Simulation summary

Within r2SCAN meta-GGA, a statistically disordered mixed crystal of Ca0.5Mg0.5CN2 in R-3m is found to have a mixing energy of 21.0 meV/atom, an interaction parameter of 0.335 eV per shared site, a density of 2.39 g/cm³ and a volume above Vegard's law of -0.3 %.